Calculated properties

## hexagonal Na3ScCl6 (P63/mcm, no. 193)
r2SCAN+rVV10 results
EST (hole): 1.02 eV
self-trapped hole level depth: 2.78 eV

## monoclinic ScTi5N3 (P2/m, no. 10)
r2SCAN results
shear modulus: 119 GPa
modulus of elasticity: 297 GPa